* O3 Pb1 Si1 (Cm): SevenNet-l3i5 (machine-learned potential) formation energy -1.83 eV/atom [measured: O3 Pb1 Si1 (alamosite, P2/c): formation enthalpy -273.83 kcal/mol]
* ordered GeSe0.5S1.5 (C2): DFT (PBEsol) formation energy -0.31 eV/atom
* ordered NbBr3.5Cl0.5 (Cm): PBE+D3(BJ) formation energy -1.16 eV/atom
* ordered InTe0.5Se0.5 (Pmn21): r²SCAN+D3(BJ) formation energy -0.55 eV/atom
* Pb2Sn2S3Se3 (C2/m): rVV10 (remark: doubtful: it includes the strain energy of another functional's geometry) formation energy -0.37 eV/atom
* SrCu2O2 (I41/amd): SevenNet-l3i5 (machine-learned potential) formation energy -1.39 eV/atom
* Cd1 Mg1 O4 Zn2 (Amm2): r2SCAN meta-GGA formation energy -1.77 eV/atom
* Ca2 O5 S1 Ti2 (Amm2): PW91 formation energy -3.04 eV/atom
* La1 O3 Y1 (R32): r2SCAN meta-GGA formation energy -3.72 eV/atom
* SrNbO3 (Pnma): DFT (PBEsol) formation energy -2.98 eV/atom
* TaNbC (P3m1): DFT (PBE) (remark: doubtful: it includes the strain energy of another functional's geometry) formation energy -0.61 eV/atom
* Hf1 S1 Se1 (R3m): SevenNet-l3i5+D3(BJ) (machine-learned potential) formation energy -1.39 eV/atom